First-principles data

With PET-OMat, harmonic, on a structure that the potential relaxed and DFT didn't, we obtain for diamond-cubic germanium (space group Fd3̄m) (remark: the same as without the splitting, since it has no polar mode) a highest zone-center phonon frequency with LO-TO splitting of 277 cm-1. In experiments on it, the zone-centre LO phonon is 301 cm⁻¹ (diamond, 298 K).